PBEsol+U gives monoclinic Co₂WMoO₈ [P2] (uniaxial [100] strain of -1.2%) a net magnetic moment μ of 0.5 μB per atom.
GGA-PBE predicts that TaCo2Cu [P3m1] has a DOS near EF (about ±0.2 eV) of 0.969 states/eV per atom, an average electron speed at the Fermi level of 2.810 10⁵ m/s, a spin polarization P close to the Fermi level of -47.01 % and a highest spin moment of any atom of 1.702 μ_B.
GGA-PBEsol predicts that cubic Mg₄PbSiO₈ [F4̄3m] (+1% (111) biaxial strain) has a calculated Eg^dir of 1.650 eV.
optB88-vdW predicts that theta-alumina (under 10 GPa pressure) has a calculated E_gap of 5.1 eV. Experimentally, Al2O3 (θ, C2/m) at ambient pressure has a band gap of 7.4 eV.